1. zirconium platinum germanide (ZrPtGe) (space group F-43m), 300 K: r2SCAN median free path (heat carriers) 63 nm, median speed (heat carriers) 2.4 km/s, median lifetime (heat carriers) 22 ps
2. hcp Ni (space group P63/mmc), at 600 K: r2SCAN median free path (heat carriers) 5.2 nm, median speed (heat carriers) 2.7 km/s, median lifetime (heat carriers) 1.7 ps
3. tetragonal perovskite PbVO3, 300 K: r²SCAN+U median free path (heat carriers) 84 nm, median speed (heat carriers) 2.3 km/s, median lifetime (heat carriers) 41 ps
4. Al2Sn(BO3)2F2 (space group I41/amd), 300 K: r2SCAN median free path (heat carriers) 46 nm, median speed (heat carriers) 2.6 km/s, median lifetime (heat carriers) 15 ps
5. strontium chromium oxide (Sr2Cr3O8) (space group P-1), 600 K: r²SCAN+U median free path (heat carriers) 22 nm, median speed (heat carriers) 3.5 km/s, median lifetime (heat carriers) 5.5 ps
6. dysprosium tantalate (DyTaO4) (space group P2/c), 600 K: r2SCAN median free path (heat carriers) 12 nm, median speed (heat carriers) 2.7 km/s, median lifetime (heat carriers) 4.0 ps
7. CdGa4As4S (space group R3m), 600 K: r2SCAN median free path (heat carriers) 36 nm, median speed (heat carriers) 2.3 km/s, median lifetime (heat carriers) 16 ps
8. B19 MoIr (space group Pmma), 600 K: r2SCAN median free path (heat carriers) 16 nm, median speed (heat carriers) 1.9 km/s, median lifetime (heat carriers) 8.7 ps
9. lanthanum bismuth oxide (LaBiO3) (space group Pnma), 300 K: r2SCAN median free path (heat carriers) 11 nm, median speed (heat carriers) 1.8 km/s, median lifetime (heat carriers) 7.0 ps
10. vanadyl hydroxide (VO(OH)2) (space group C2/c), 300 K: r²SCAN+U+rVV10 median free path (heat carriers) 32 nm, median speed (heat carriers) 3.8 km/s, median lifetime (heat carriers) 8.2 ps
11. magnesium indium molybdenum oxide (Mg2InMoO6) (space group P1), 600 K: r²SCAN+U median free path (heat carriers) 20 nm, median speed (heat carriers) 3.6 km/s, median lifetime (heat carriers) 4.8 ps
12. GaSbO3 (space group R-3), 600 K: r²SCAN+rVV10 median free path (heat carriers) 76 nm, median speed (heat carriers) 3.2 km/s, median lifetime (heat carriers) 23 ps
13. LaMnOSe2 (space group C2/m), 300 K: r2SCAN median free path (heat carriers) 16 nm, median speed (heat carriers) 2.2 km/s, median lifetime (heat carriers) 7.2 ps
14. RbEu(SO4)2 (space group C2/c), at 300 K: r2SCAN median free path (heat carriers) 11 nm, median speed (heat carriers) 1.9 km/s, median lifetime (heat carriers) 5.7 ps
15. gamma-yttrium disilicate, 600 K: r2SCAN median free path (heat carriers) 15 nm, median speed (heat carriers) 3.4 km/s, median lifetime (heat carriers) 3.8 ps
16. Ag2Al2Te3S (space group C2), 300 K: r²SCAN+rVV10 median free path (heat carriers) 22 nm, median speed (heat carriers) 1.5 km/s, median lifetime (heat carriers) 15 ps
17. RuGa2 (space group Fddd), at 300 K: r2SCAN median free path (heat carriers) 21 nm, median speed (heat carriers) 2.7 km/s, median lifetime (heat carriers) 6.6 ps
18. PtSeS (space group C2/m), 600 K: r²SCAN+rVV10 median free path (heat carriers) 95 nm, median speed (heat carriers) 2.6 km/s, median lifetime (heat carriers) 28 ps
19. Bi3Al5O12 (space group Ia-3d), at 300 K: r2SCAN median free path (heat carriers) 19 nm, median speed (heat carriers) 2.9 km/s, median lifetime (heat carriers) 7.6 ps
20. BaCa2MgSi2O8 (space group P-3), 300 K: r2SCAN median free path (heat carriers) 11 nm, median speed (heat carriers) 2.8 km/s, median lifetime (heat carriers) 4.9 ps
21. type-II clathrate silicon, 300 K: r2SCAN median free path (heat carriers) 670 nm, median speed (heat carriers) 4.7 km/s, median lifetime (heat carriers) 150 ps
22. RuO(PO4) (space group C2/c), 300 K: r2SCAN median free path (heat carriers) 37 nm, median speed (heat carriers) 3.7 km/s, median lifetime (heat carriers) 8.3 ps
23. beta-indium sulfide, 300 K: r2SCAN median free path (heat carriers) 80 nm, median speed (heat carriers) 2.4 km/s, median lifetime (heat carriers) 35 ps
24. orthorhombic terbium cobaltite, 600 K: r²SCAN+U median free path (heat carriers) 32 nm, median speed (heat carriers) 3.2 km/s, median lifetime (heat carriers) 8.1 ps